DFT results

According to PET-OMat-S (machine-learned potential), orthorhombic VTa2C2 in #71 has a volume of 12.2 A^3/atom.